Computed values

hydroxylated α-cristobalite SiO2(101) (single silanols, 4.9 OH/nm²), reaction O-H* + Ti(C5Me5)(OMe)3 → O-Ti(C5Me5)(OMe)2* + MeOH (first ligand exchange), slab area 1.63 nm² per cell
functional: HSE06-D3(BJ)//r²SCAN+rVV10
calculated gap of the thin slab with its surface states (before the step): 7.75 eV
highest occupied level of the slab (before the step, relative to vacuum): -9.20 eV
lowest unoccupied level of the slab (before the step, relative to vacuum): -1.44 eV
calculated gap of the thin slab with its surface states (at the transition state): 4.20 eV
calculated gap of the thin slab with its surface states (after the step, with any gaseous product gone): 4.63 eV
highest occupied level of the slab (after the step, with any gaseous product gone, relative to vacuum): -5.92 eV

β-Si3N4(0001) surface with 6.0 Cl atoms and 6.0 NH groups per nm², etch step (*N)2SiCl2 + HF(g) → (*N)SiCl2F + *NH (HF breaking the Si-N back bond; once the site has reacted with 1 HCl; the site also has a dative bond to *NH2), supercell cross-section 1.50 nm²
functional: HSE06-D3(BJ)//r²SCAN+rVV10
remark: includes the relief of any strain from the step before; one edge is a state of the slab's back; other bonds change too
calculated gap of the thin slab with its surface states (with the products adsorbed): 5.01 eV

H-covered Si(110) with one adatom bound to each topmost Si, etch step (*Si)(*SiH)2Si(OH) + H2O(g) + NH3(g) → (*SiH)2Si(OH)2 + *SiH + NH3(g) (H2O breaking the Si-Si back bond, with NH3 as the proton's relay), supercell cross-section 1.25 nm²
functional: r²SCAN+rVV10
remark: its k-points omit Γ, so the gap may be too wide
calculated gap of the thin slab with its surface states (before the step): 2.07 eV
calculated gap of the thin slab with its surface states (after the step, with any gaseous product gone): 2.11 eV

H-covered Ge(110) with one adatom bound to each topmost Ge, etch step Br2(g) → Br (on a further Ge and a further Ge) + Br (on a further H), with the surface's Ge-Ge and Ge-H parted, which frees HBr (the first reaction of Br2 near the Ge-Ge back bond of (*Ge)(*GeH)2GeH), supercell cross-section 1.36 nm²
functional: HSE06-D3(BJ)//r²SCAN+rVV10
remark: its k-points omit Γ, so the gap may be too wide
calculated gap of the thin slab with its surface states (before the step): 2.47 eV
highest occupied level of the slab (before the step, relative to vacuum): -5.15 eV
lowest unoccupied level of the slab (before the step, relative to vacuum): -2.68 eV
calculated gap of the thin slab with its surface states (at the transition state): 1.72 eV
calculated gap of the thin slab with its surface states (with the products adsorbed): 2.15 eV

(100)-oriented Si0.5Ge0.5 with a 2×1 surface whose dimer atoms each carry one Cl, etch step (*Si)2SiCl2 + HCl(g) → (*Si)SiCl3 + *SiH (HCl breaking the Si-Si back bond; once the site has reacted with 1 HCl), Si site with initial bond lengths Si–Cl 2.06 and 2.07 Å, Si–Si 2.36 and 2.38 Å, cleavage of the 2.38 Å bond, 1.22 nm² surface cell
functional: HSE06-D3(BJ)//r²SCAN+rVV10
remark: includes the strain of a crowded layer; its k-points omit Γ, so the gap may be too wide; one random arrangement of the alloy
calculated gap of the thin slab with its surface states (before the step): 1.94 eV
highest occupied level of the slab (before the step, relative to vacuum): -6.59 eV
lowest unoccupied level of the slab (before the step, relative to vacuum): -4.65 eV

amorphous InGaZnO4 with a surface OH density of 6.9 nm⁻², reaction O-SiH(NMe2)2* + H2O → O-SiH(NMe2)(OH)* + HNMe2 (co-reactant's ligand exchange; following O-H* + SiH(NMe2)3 → O-SiH(NMe2)2* + HNMe2; the grafted Si is bonded to one O of the surface), slab area 1.16 nm² per cell
functional: HSE06-D3(BJ)//r²SCAN+rVV10
remark: one patch of a glass that a learned potential made
calculated gap of the thin slab with its surface states (before the step): 2.96 eV
highest occupied level of the slab (before the step, relative to vacuum): -6.37 eV
lowest unoccupied level of the slab (before the step, relative to vacuum): -3.40 eV
calculated gap of the thin slab with its surface states (after the step, with any gaseous product gone): 2.91 eV
highest occupied level of the slab (after the step, with any gaseous product gone, relative to vacuum): -6.37 eV
lowest unoccupied level of the slab (after the step, with any gaseous product gone, relative to vacuum): -3.46 eV

bare Cu2O(111), reaction ZnEt2 → ZnEt* + Et* (dissociative adsorption), 1.24 nm² cell
functional: HSE06-D3(BJ)//r²SCAN+rVV10
remark: the reference surface relaxed to a lower form
calculated gap of the thin slab with its surface states (before the step): 2.02 eV
highest occupied level of the slab (before the step, relative to vacuum): -5.67 eV
lowest unoccupied level of the slab (before the step, relative to vacuum): -3.65 eV
calculated gap of the thin slab with its surface states (at the transition state): 2.04 eV
calculated gap of the thin slab with its surface states (with the products adsorbed): 1.96 eV

adsorbate-free anatase TiO2(101), reaction Sn(NMe2)4 → Sn(NMe2)3* + NMe2* (dissociative adsorption), slab area 1.16 nm² per cell
functional: HSE06-D3(BJ)//r²SCAN+rVV10
remark: crowded by its periodic images
calculated gap of the thin slab with its surface states (at the transition state): 2.04 eV

AlN(10-10), with one NH2 on each top Al and one H on each top N, etch step *Al + *NH + HF(g) + H2O(g) → *Al-F + *NH-H + H2O(g) (HF splitting its H-F bond over Al and NH, with H2O as the proton's relay), 0.93 nm² cell
functional: r²SCAN+rVV10
calculated gap of the thin slab with its surface states (before the step): 4.14 eV

amorphous Si2N2O with 1.7 NH2, 3.4 OH and 3.4 NH per nm², etch step (*N)(*O)2Si(OH) + H2O(g) → (*O)2Si(OH)2 + *NH (H2O breaking the Si-N back bond, with a neighbouring group of the surface as the proton's relay), at the Si that starts bonded to O at 1.62, O at 1.63, O at 1.63 and N at 1.71 Å, whose 1.71 Å bond breaks, 1.18 nm² cell
functional: r²SCAN+rVV10
remark: one patch of a glass that a learned potential made; one site of one small amorphous model; the surface is metastable, as it has a lower form
calculated gap of the thin slab with its surface states (before the step): 4.45 eV

otherwise clean GaP(001)-2×4 with mixed dimers, reaction AsH3(g) + Cl* → AsH2* + HCl(g) (exchange with a surface group; the molecule's H atom bonds to the surface group's Cl atom, and the rest of the molecule stays on the surface) at a surface Ga atom, a neighbouring P bears H, 2.36 nm² cell
functional: HSE06-D3(BJ)//r²SCAN+rVV10
remark: its k-points omit Γ, so the gap may be too wide
calculated gap of the thin slab with its surface states (before the step): 1.93 eV
highest occupied level of the slab (before the step, relative to vacuum): -5.40 eV
lowest unoccupied level of the slab (before the step, relative to vacuum): -3.47 eV
calculated gap of the thin slab with its surface states (after the step, with any gaseous product gone): 1.92 eV
highest occupied level of the slab (after the step, with any gaseous product gone, relative to vacuum): -5.20 eV
lowest unoccupied level of the slab (after the step, with any gaseous product gone, relative to vacuum): -3.28 eV

hydroxylated hexagonal La2O3(0001), with 10.0 OH per nm², etch step HCl(g) → Cl (on 2 La) + H (on 1 OH) (HCl splitting its H-Cl bond, starting over La and O), 1.20 nm² cell
functional: HSE06-D3(BJ)//r²SCAN+rVV10
remark: the surface has many forms, and lower ones may exist; the surface is metastable, as it has a lower form
calculated gap of the thin slab with its surface states (before the step): 4.35 eV
highest occupied level of the slab (before the step, relative to vacuum): -5.24 eV
lowest unoccupied level of the slab (before the step, relative to vacuum): -0.89 eV
calculated gap of the thin slab with its surface states (with the products adsorbed): 5.01 eV

hydroxylated m-HfO2(-111) with 2.3 terminal and 2.3 bridging OH per nm², reaction O-H* + AlMeCl2 → O-AlCl2* + CH4 (first ligand exchange), slab area 1.31 nm² per cell
functional: HSE06-D3(BJ)//r²SCAN+rVV10
calculated gap of the thin slab with its surface states (before the step): 5.93 eV
highest occupied level of the slab (before the step, relative to vacuum): -7.75 eV
lowest unoccupied level of the slab (before the step, relative to vacuum): -1.82 eV
calculated gap of the thin slab with its surface states (at the transition state): 5.29 eV
calculated gap of the thin slab with its surface states (after the step, with any gaseous product gone): 5.97 eV
highest occupied level of the slab (after the step, with any gaseous product gone, relative to vacuum): -8.03 eV

GaN(10-10) with each surface Ga terminated by one F and each surface N by one H, etch step *Ga + *NH + HF(g) + H2O(g) → *Ga-F + *NH-H + H2O(g) (HF splitting its H-F bond over Ga and NH, with H2O as the proton's relay), supercell cross-section 0.99 nm²
functional: HSE06-D3(BJ)//r²SCAN+rVV10
remark: the product has a lower form
calculated gap of the thin slab with its surface states (after the step, with any gaseous product gone): 3.86 eV
highest occupied level of the slab (after the step, with any gaseous product gone, relative to vacuum): -8.99 eV
lowest unoccupied level of the slab (after the step, with any gaseous product gone, relative to vacuum): -5.13 eV

hydroxylated α-Al2O3(1-102) slab with a terminal OH density of 4.1 nm⁻² and a bridging OH density of 4.1 nm⁻², etch step *Al + *OH + HF(g) → *Al-F + H2O(g) (HF turning OH into H2O), supercell cross-section 1.22 nm²
functional: HSE06-D3(BJ)//r²SCAN+rVV10
calculated gap of the thin slab with its surface states (before the step): 6.15 eV
highest occupied level of the slab (before the step, relative to vacuum): -7.38 eV
lowest unoccupied level of the slab (before the step, relative to vacuum): -1.23 eV
calculated gap of the thin slab with its surface states (after the step, with any gaseous product gone): 6.04 eV
highest occupied level of the slab (after the step, with any gaseous product gone, relative to vacuum): -7.63 eV
lowest unoccupied level of the slab (after the step, with any gaseous product gone, relative to vacuum): -1.59 eV

fluorinated C-type Y2O3(111), 9.3 F per nm², etch step *YF2 + *O + HF(g) + H2O(g) → *YF2-F + *O-H + H2O(g) (HF splitting its H-F bond over YF2 and O, with H2O as the proton's relay), site Y initially bonded to O at 2.20, 2.22, 2.28, 2.33 Å and F at 2.29, 2.38 Å, 1.94 nm² cell
functional: HSE06-D3(BJ)//r²SCAN+rVV10
remark: one edge is a state of the slab's back; the surface has many forms, and lower ones may exist
calculated gap of the thin slab with its surface states (before the step): 4.44 eV
highest occupied level of the slab (before the step, relative to vacuum): -6.30 eV
lowest unoccupied level of the slab (before the step, relative to vacuum): -1.87 eV
calculated gap of the thin slab with its surface states (after the step, with any gaseous product gone): 4.43 eV
highest occupied level of the slab (after the step, with any gaseous product gone, relative to vacuum): -6.63 eV
lowest unoccupied level of the slab (after the step, with any gaseous product gone, relative to vacuum): -2.21 eV